DFT results

Calculations on In5GaAsP3Sb2 (P1) with LDA yield an energy of mixing from In5GaP4Sb2 and In5GaAs4Sb2 in the C222 structure of 1.216 meV/atom.